DFT results

Formula, Symmetry, Method, Bulk modulus K [GPa]
SrCaSi, P4/nmm, GGA-PBEsol, 35
Cr3MoFe16Rh4, #215, MACE-MPA-0 (machine-learned potential), 185